Calculated properties

AlFeMnV in F-43m, (1 1 0) face, 4.0 Å thin film by r²SCAN (remark: doubtful) → surface energy 1.93 J/m²
MgSn5 in P-62m, (10-10) face, 14.8 Å thin film by MACE-MPA-0 (machine-learned potential) → surface energy 0.30 J/m²
BaCd2Ge2Li2 in R-3m, (10-11) face, 7.8 Å thin film by r²SCAN → surface energy 0.73 J/m²
MoTa3W4 in P4/mmm, (1 1 0) face, 11.3 Å thin film by optPBE-vdW (remark: doubtful: it includes the strain energy of another functional's geometry) → surface energy 3.04 J/m²
CoPtZr4 in I422, (1 0 0) face, 9.7 Å thin film by PET-OMat-S (machine-learned potential) → surface energy 1.63 J/m²
PtRh2Ru in I-4m2, (1 0 0) face, 3.8 Å thin film by r²SCAN → surface energy 2.62 J/m²
AlV3Zn3 in P6_3/m, (0001) face, 10.9 Å thin film by BLYP (remark: doubtful: it includes the strain energy of another functional's geometry) → surface energy 1.30 J/m²
MgScZr2 in Pmm2, (1 1 0) face, 5.1 Å thin film by TM (remark: doubtful: it includes the strain energy of another functional's geometry) → surface energy 1.48 J/m²
AsGa3InSb3 in Cm, (0 1 0) face, 8.3 Å thin film by r²SCAN → surface energy 0.32 J/m²
Ga4Y in Imma, (1 0 0) face, 4.4 Å thin film by PET-OMat-S (machine-learned potential) → surface energy 0.81 J/m²
AgCuZn2 in R-3m, (11-20) surface, 6.9 Å film by GGA-PBEsol → surface energy 1.28 J/m²
AgCu5Zn4 in P4/mmm, (1 1 0) face, 8.3 Å thin film by PET-OMAD-S (machine-learned potential) (remark: doubtful: the cells may differ in a second way, such as a distortion that only some of them made, so their differences needn't come from the stated change) → surface energy 1.29 J/m²
AlInSe2 in I4/mcm, (1 0 0) face, 12.2 Å thin film by SG4 → surface energy 0.15 J/m²
La3NiSi3 in Imm2, (0 1 0) face, 4.3 Å thin film by SevenNet-l3i5 (machine-learned potential) → surface energy 0.97 J/m²
MoPdTa2 in P4/mmm, (1 1 0) face, 4.6 Å thin film by GGA-PBEsol → surface energy 2.38 J/m²
C2Hf8N3 in C2/m, (1 1 0) face, 11.0 Å thin film by PET-OMat-S (machine-learned potential) → surface energy 1.92 J/m²
C2GeInMo4 in P-6m2, (11-20) face, 4.7 Å thin film by r²SCAN → surface energy 2.06 J/m²
La5AgZn4 in P4/mmm, (110) surface, 10.5 Å film by HSE12s (remark: doubtful: it includes the strain energy of another functional's geometry) → surface energy 0.81 J/m²
GeMo5Nb6 in Immm, (0 0 1) face, 13.5 Å thin film by r2SCAN+SOC (remark: doubtful: it includes the strain energy of another functional's geometry) → surface energy 2.90 J/m²
As2Pd4Sc in P4_2/mnm, (0 0 1) face, 8.0 Å thin film by PET-OMAD-S (machine-learned potential) → surface energy 1.26 J/m²
CaCl2Cs2I2 in I4/mmm, (1 0 0) face, 8.1 Å thin film by r²SCAN → surface energy 0.21 J/m²
Mn2O6Pb in P-31m, (11-20) face, 9.8 Å thin film by HSE (remark: not the ground state; doubtful: it includes the strain energy of another functional's geometry) → surface energy 1.90 J/m²
AuBa4Sr in P2_1/m, (1 1 0) face, 10.6 Å thin film by r²SCAN → surface energy 0.32 J/m²
HfLaN3Nb in P2_1/m, (1 0 0) face, 5.6 Å thin film by HSE03 (remark: doubtful: it includes the strain energy of another functional's geometry) → surface energy 1.94 J/m²
C3OTi4 in R-3m, (11-20) face, 7.6 Å thin film by MS0 (remark: doubtful: it includes the strain energy of another functional's geometry) → surface energy 3.18 J/m²
CrMo8W2 in C2/m, (1 0 0) face, 15.3 Å thin film by MACE-MPA-0 (machine-learned potential) → surface energy 3.50 J/m²
Mo3Si2V3 in R32, (10-10) face, 3.9 Å thin film by GGA-PBEsol → surface energy 2.98 J/m²
CsKNa2Te2 in P-3m1, (10-10) face, 9.3 Å thin film by GGA-PBEsol → surface energy 0.48 J/m²
Ge2Pt4Sr3 in C2/m, (1 1 0) face, 7.9 Å thin film by PET-MAD-S 1.6 (machine-learned potential) → surface energy 0.96 J/m²
Al2Co5Ti3 in P4/mmm, (1 1 0) face, 8.2 Å thin film by r²SCAN (remark: doubtful) → surface energy 2.27 J/m²
CdMgSSe in Pm, (0 1 0) face, 10.4 Å thin film by GGA-PBEsol → surface energy 0.47 J/m²
KCNS in Pbcm, (010) surface, 16.4 Å film by vdW-DF-C09 (remark: doubtful: it includes the strain energy of another functional's geometry) → surface energy 0.37 J/m²